Pt2CuAl in P2/m, -1% uniaxial strain parallel to [001] | v2-sregTM | electronic density of states near the Fermi level (within about 0.2 eV) 0.489 states/eV per atom | average Fermi velocity 4.999 10⁵ m/s